Formula, Symmetry, Case, Method, Remark, Result
dried a-SiO₂ slab with a free OH coverage of 1.4 nm⁻² and strained Si exposed at the surface, -, "C atom (bonded to 3 H and C; C-C 1.47 Å) of intact adsorbed acetone, coverage 0.69 per nm²", r²SCAN on r²SCAN+rVV10 geometries, "one small patch, and a learned potential made the glass; the surface is metastable, as it has a lower form; at best metastable, as a reacted form is lower", "Bader effective charge of carbon in the ground state -0.02 e; Bader charge on core-ionised C, counting the hole's positive charge -1.15 e; increase in the adsorbate's Bader electron population with the core hole (an overestimate of the charge transfer) 0.10"
aqueous cleavage of the Si-Si bond of SiH2(OH)-SiH2CH3 (a cluster model of carbon-doped silicon) by F⁻, -, "3 further explicit waters, etchant at 1 mol/L, an alternative to the lowest path found, associative path", LC-ωPBE-D3(BJ)/SMD//B3LYP-D4, "this method missed its lab check; rough, as a constrained structure stands in for a saddle", Gibbs free energy barrier at 25 °C (largest rise from the reactants or any preceding minimum) 115.0 kJ/mol
amorphous In-Zn oxide (In:Zn = 2:1), -, "In atom (bonded to 4 O and 1 H; to 6 O without the defect; 2.12 Å from the defect) at an O vacancy holding one H (charge +1; as H on metal; the missing O was bonded to 3 In; nearest metals In at 1.8 Å, In at 2.1 Å, In at 3.5 Å, In at 3.6 Å and In at 3.6 Å)", r²SCAN, "not checked against measurements; a learned potential made the glass; includes a lasting rearrangement of the glass; without the cell's charged background, about 0.2 eV higher per unit of positive charge; with the core hole its sign may differ", "In 1s binding energy shift in the initial-state approximation, relative to the In mean in the pristine film 0.37 eV; In 1s binding energy shift without final-state effects, relative to the same atom in the absence of the defect 0.77 eV"
zincblende BN, -, "H in an interstitial position paired with H in an interstitial position, in its lowest form at each charge", DD-r²SCAN, not checked against measurements, "defect relaxation volume for q = 0 7.4 Å³; slope of the defect formation energy versus biaxial strain in the (001) plane (tensile positive) for charge state 0 -300 meV/%; strain derivative of the defect formation energy for uniaxial stress along [110] (tensile strain positive), charge state 0, minimum over defect orientations -213 meV/%; strain derivative of the defect formation energy for uniaxial stress along [110] (tensile strain positive), charge state 0, maximum over defect orientations -89 meV/%"
gas-phase ion-pair formation e⁻ + InMe(AsH3) → InMe⁻ + AsH3⁺ + e⁻, -, -, r²SCAN-D4//ωB97X-D3(BJ), not checked against measurements, thermochemical threshold Eth(0 K) 9.55 eV
wurtzite AlN with Zn on 8.33% of the cation sites and Si on 8.33% of the cation sites, -, "(0001) film at +3% biaxial strain, one quasi-random Al40Zn4Si4N48 cell", HSE06 on r²SCAN+rVV10 geometries, this method missed its lab check, computed band gap (counting any defect levels) 4.21 eV
CuAl₂, #140, Co-on-Cu substitution, PBEsol, not checked against measurements, "ΔEf relative to the most stable Co site (Cu-rich limit set by E_f = 0 for a native defect) 0.00 eV; ΔEf relative to the most stable Co site (Al-rich limit set by E_f = 0 for a native defect) 0.00 eV; defect formation energy relative to the lowest-energy Co site, with chemical potentials halfway between their extremes 0.00 eV"
CaCu5-type SrPt₅, -, r2SCAN structure, r²SCAN + Boltzmann transport with a constant mean free path, "this method missed its lab check; the mean Hall coefficient's sign depends on the scattering that is assumed; the bands' parts of the mean Hall coefficient nearly cancel, so unequal scattering could change even its sign", "ordinary RH at 295 K (H ∥ a, low-field limit, negative if electron-like) -2.44 ×10⁻¹⁰ m³/C; ordinary Hall coefficient R0 in the low-field limit (T = 295 K, H ∥ c, negative for electrons) -0.086 ×10⁻¹⁰ m³/C; ordinary Hall coefficient R0 in the weak-field limit at 295 K, averaged over directions (negative for electron-like carriers) -1.65 ×10⁻¹⁰ m³/C"
O vacancy with 2 N in place of 2 O beside it near the interface of amorphous Al2O3 on bixbyite In2O3(001), -, 0.0 Å into the bixbyite In2O3 from interface 1, HSE06, one site in one model; a metastable level; the defect moves or rebonds away from this site; includes a wider rearrangement of the stack; this method missed its lab check, thermodynamic charge transition level ε(+1/0) above the valence-band maximum of bixbyite In₂O₃ 1.72 eV
gaseous PtBr, -, name: platinum monobromide, ωB97X-D3(BJ), -, net Hirshfeld charge on the Pt atom 0.25 e; net Hirshfeld charge on the Br atom -0.25 e; Hirshfeld spin population ρ_spin(Pt) 0.94; Hirshfeld spin population ρ_spin(Br) 0.06
gaseous RuH(PF3)⁺, -, "triplet, cation of: hydrido(trifluorophosphine)ruthenium", PBE0-D3(BJ)//ωB97X-D3(BJ), "the singlet is spin-contaminated, so the true gap is probably about twice this", E(singlet) − E(triplet) 0.31 eV
SiCl₃N(CH₃)₂(ads) → SiCl₂N(CH₃)₂(ads) + Cl(ads) on Si-terminated Mo₃Si(110), -, -, optB88-vdW//rev-vdW-DF2, "the same calculation in rev-vdW-DF2 missed its lab check; an adsorbed state has a lower form, perhaps behind a barrier", "forward barrier Ea,fwd, referenced to the adsorbed reactant 0.46 eV"
amorphous 10:1:1 indium-gallium-zinc oxide, -, "In atom (bonded to 6 O at 2.09 to 2.28 Å), defect-free, quenched sample 4", LAK on r²SCAN geometries, "such values missed their lab check, which had only other elements; a learned potential made the glass", ¹¹⁵In C_Q 186 MHz
gas-phase dissociative ionization e⁻ + Hf(MeCp)Me(OMe) → HfMe(OMe) + MeCp⁺ + 2 e⁻, -, -, PBE0-D3(BJ)//ωB97X-D3(BJ), not checked against measurements; a ground state's spin is unsure, thermochemical threshold Eth(0 K) 12.37 eV
gas-phase dissociation CrF5⁺ (in loosely held pieces) → CrF4 + F⁺, -, -, ωB97M-V//ωB97X-D3(BJ), not checked against measurements; a ground state's spin is unsure; spin-contaminated, dissociation energy D_0 5.36 eV
(110) face of germanium capped with hydrogen atoms, -, "reaction H* + H* → H2(g) (recombinative desorption) at two bonded surface atoms (Ge-H and Sn-H), 1.36 nm² cell", r²SCAN+rVV10, the surface rearranged as it relaxed, ZPVE correction to the activation barrier -0.09 eV; ΔZPE of reaction (to separated products) -0.11 eV